Computed values

1. low-density a-InGaZnO4 (ρ = 5.53 g/cm³), O atom (neighbours Ga at 1.80 Å (which has 4 O), Zn at 1.91 Å (4 O), Zn at 2.01 Å (4 O), Zn at 2.33 Å (4 O); 2.69 Å from the defect) at interstitial H (charge -1; as H on metal; nearest metals Zn at 1.7 Å, Zn at 1.9 Å, Zn at 2.1 Å, Ga at 2.7 Å and Zn at 2.7 Å): HSE06 on r2SCAN geometries (remark: such values missed their lab check; a learned potential made the glass; usually not the lowest form at this charge; the sign means little, as η is near 1) quadrupole coupling C_Q of ¹⁷O -3.82 MHz, field-gradient asymmetry η 0.98
2. amorphous In-Ga-Zn oxide (In:Ga:Zn = 5:1:3), O atom (bonded to 3 In and 1 Zn; 2.56 Å from the defect) (the higher in coupling of 2 such) at interstitial H (charge -1; as H on metal; nearest metals In at 1.9 Å, In at 1.9 Å, In at 2.5 Å, In at 2.8 Å and Zn at 3.3 Å): LAK on r2SCAN geometries (remark: such values missed their lab check; a learned potential made the glass; usually not the lowest form at this charge) quadrupole coupling C_Q of ¹⁷O 4.25 MHz